DFT results

- Ti4CoIrNi2Si4 in Pm: r2SCAN meta-GGA density of states within about 0.4 eV of the Fermi energy 0.640 states/eV per atom, alloy formation enthalpy from the P21/m parent compounds Ti2IrNiSi2 and Ti2CoNiSi2 2.262 meV per atom
- C16 RhZr2 (101), d_slab = 4.2 Å: r2SCAN meta-GGA surface energy γ 1.76 J/m²